## Ca<sub>6</sub>GaZn<sub>5</sub> (C2/m, no. 12), Mg substitutional on Zn (site 2 of 3), substituted fraction x = 1/15
r2SCAN results
cell length a: 5.152 angstrom
lattice parameter b: 15.47 angstrom
cell length c: 7.431 angstrom
average distance from the dopant site to its 8 nearest neighbors: 3.281 angstrom
relative change in mean atomic volume: 1.399 %

## MgAg2TiS4 (I-4), Br substituting for S, 1 in 16
HSE06 results
cell length a: 5.788 angstrom
cell length c: 11.16 angstrom
average distance from the dopant site to its 4 nearest neighbors: 2.835 angstrom
relative change in mean atomic volume: 1.930 %

## Zn8STe7 (R3m)
HSE06 results
cell length a: 4.290 angstrom
cell length c: 83.90 angstrom

## H-phase AlCTi<sub>2</sub>, Au substitutional on Al, substituted fraction x = 1/8
r2SCAN results
cell length a: 3.051 angstrom
cell length c: 13.77 angstrom
average distance from the dopant site to its 12 nearest neighbors: 2.974 angstrom
relative change in mean atomic volume: 0.106 %

## GaMnRh<sub>2</sub> (Fm-3m, no. 225)
r2SCAN results
cell length a: 6.021 angstrom

## AsLa<sub>2</sub>Pd (Cmcm, no. 63)
r2SCAN results
cell length a: 4.197 angstrom
lattice parameter b: 24.27 angstrom
cell length c: 4.409 angstrom

## orthorhombic copper zinc silicon sulfide, Bi substitutional on Si, substituted fraction x = 1/4
r2SCAN results
cell length a: 7.427 angstrom
lattice parameter b: 6.496 angstrom
cell length c: 6.198 angstrom
average distance from the dopant site to its 4 nearest neighbors: 2.604 angstrom
relative change in mean atomic volume: 4.333 %

## rutile iridium oxide, C substitutional on O, with 3.12% carbon
r2SCAN results
cell length a: 4.497 angstrom
cell length c: 3.162 angstrom
average distance from the dopant site to its 3 nearest neighbors: 1.917 angstrom
relative change in mean atomic volume: 0.409 %

## La2ZnTiO6 (P21/c)
HSE06 results
cell length a: 5.550 angstrom
lattice parameter b: 5.643 angstrom
cell length c: 9.630 angstrom
crystal density: 6.559 g/cm3
nearest-neighbor distance averaged over all atoms: 2.056 angstrom
β (conventional cell): 125.1 degrees
measured: a = 7.876 Å (double perovskite, on the paper's own axes)

## HfScTe<sub>4</sub> (P2/m, no. 10)
r2SCAN+D3(BJ) results
cell length a: 6.617 angstrom
lattice parameter b: 3.975 angstrom
cell length c: 6.910 angstrom
crystal density: 6.705 g/cm3
nearest-neighbor distance averaged over all atoms: 2.870 angstrom
β (conventional cell): 90.00 degrees

## NbRh (Pmma, no. 51), Cu substitutional on Rh (site 1 of 2), substituted fraction x = 1/12
r2SCAN results
cell length a: 13.68 angstrom
lattice parameter b: 2.833 angstrom
cell length c: 4.824 angstrom
average distance from the dopant site to its 12 nearest neighbors: 2.797 angstrom
relative change in mean atomic volume: -0.458 %

## Ti3Nb2Ru6Al (Pmm2)
r2SCAN results
cell length a: 3.103 angstrom
lattice parameter b: 6.151 angstrom
cell length c: 9.241 angstrom

## NaTlS3 (Cm), As substituting for S (next to 2 S), 1 in 18
r2SCAN results
cell length a: 8.674 angstrom
lattice parameter b: 7.102 angstrom
cell length c: 4.559 angstrom
average distance from the dopant site to its 2 nearest neighbors: 2.219 angstrom
relative change in mean atomic volume: 1.204 %

## Ra2PdO3 (Immm)
r2SCAN results
cell length a: 4.001 angstrom
lattice parameter b: 4.155 angstrom
cell length c: 13.62 angstrom

## Pd2Si (P-62m), Al substituting for Pd (11-fold site), 2.78% Al
r2SCAN results
cell length a: 6.516 angstrom
cell length c: 3.455 angstrom
average distance from the dopant site to its 11 nearest neighbors: 2.737 angstrom
relative change in mean atomic volume: 0.206 %

## GeLaPd<sub>2</sub>Sb (Cmme, no. 67), Pb substitutional on Ge, substituted fraction x = 1/6
r2SCAN results
cell length a: 6.410 angstrom
lattice parameter b: 6.416 angstrom
cell length c: 10.46 angstrom
average distance from the dopant site to its 4 nearest neighbors: 2.706 angstrom
relative change in mean atomic volume: 1.930 %